DFT results

Q: What does DFT-r2SCAN give for TaAu2 (space group P6/mmm)?
A: The average volume per atom is 17.1 Å3/atom.

Task: estimate the DFT-HSE06 result for Ge1 Mg4 Se5 (space group I4/m, tetragonal).
Answer: average volume per atom 20.9 Å3/atom

Task: estimate the DFT-r2SCAN result for In1 Rh2 Sc1 (space group Fm-3m, cubic).
Answer: lowest Γ-point phonon frequency excluding acoustic modes (imaginary reported as negative) 165.6 cm⁻¹

Q: What does DFT-r2SCAN give for Ag1 F2 Na1 (space group P21/m, monoclinic) (ε_[100] = +2%, uniaxial)?
A: The lowest Γ-point phonon frequency excluding acoustic modes (imaginary reported as negative) is 67.46 cm⁻¹, the mean clamped-ion dielectric constant is 2.833 and the static refractive index n(0) averaged over directions is 1.683.

Task: estimate the r2SCAN+rVV10 result for Ge3 Sc2 Se1 Te5 (space group R3m, rhombohedral).
Answer: lowest Γ-point phonon frequency excluding acoustic modes (imaginary reported as negative) 24.02 cm⁻¹

Task: estimate the DFT-PBEsol result for PtAu (space group P63/mmc).
Answer: density of electronic states g(E) within roughly 0.2 eV on either side of the Fermi level 0.593 states/eV per atom, average v_F 6.271 10⁵ m/s, Drude plasma energy ħω_p averaged over directions 6.678 eV, ħω_p,ab 7.114 eV, ω_p ∥ c 5.709 eV and (ρλ)_avg over directions 8.483 10⁻¹⁶ Ω m²

Task: estimate the DFT-HSE06 result for In2 Na2 Se3 Te1 (space group C2, monoclinic).
Answer: ρ 4.090 g cm⁻³, nearest-neighbor distance averaged over all atoms 2.690 Å, lattice parameter a 12.96 Å, lattice parameter b 6.747 Å, lattice parameter c 6.880 Å and conventional unit cell angle β 120.2 degrees

Task: estimate the PET-OMAD-S (machine-learned potential) result for C3 Ge8 Si5 (space group R3m, rhombohedral).
Answer: K_0 95 GPa